First-principles data

Compound; Symmetry; Case; Method; Remark; Result
YKSe2; P-3m1, No. 164; constrained to the YAgSe2 lattice; GGA-PBEsol; -; "mean distance to the nearest neighbour 2.794 Å; mean distance from the K site to its 6 nearest neighbours 2.943 Å"
InGa3P2As2; R3m, No. 160; +3.38% shear deformation between [0001] and [1-100]; r²SCAN; -; computed smallest direct gap 0.610 eV
infinite-layer CaCuO2; -; -; SOGGA; -; lowest optical phonon at the zone centre (negative if imaginary) 127.8 cm⁻¹
CrWMo2Pt8; I4/mmm; -; MACE-MPA-0 (machine-learned potential); doubtful: the cell and its end members may not have kept one structure; energy of mixing from WMoPt4 and CrMoPt4 in the P4/mmm structure 1.618 meV/atom
SrIn2S4; I422; -; EV93; -; "mean electronic relative permittivity 4.955; long-wavelength refractive index (mean over directions) 2.226; birefringence (extraordinary less ordinary index) 0.265"
BiAlSe3; R3m; -; PET-OMAD-S+D3(BJ) (machine-learned potential); -; "elastic constant C44 24.35 GPa; Poisson's ratio (Hill average) 0.287"
MgGaAlO4; Imma, No. 74; constrained to the MgInAlO4 lattice; optB88-vdW; -; computed smallest direct gap 3.158 eV
CaZr2SeO8; Cmmm; -; MACE-MPA-0 (machine-learned potential); without LO-TO splitting; highest zone-center phonon 706 cm-1
praseodymium orthochromite; R-3c, No. 167; -; HSE; -; magnetic moment 1.00 μB/atom
NaScSe2; R-3m, No. 166; -; mBEEF; -; volume 23.1 Å³/atom
Sc3AlIr4; Im-3m, No. 229; -; GGA-PBEsol; -; volume 15.5 Å³/atom
Zn6HfO8; Fm-3m, No. 225; -; optPBE-vdW; -; bulk modulus 133 GPa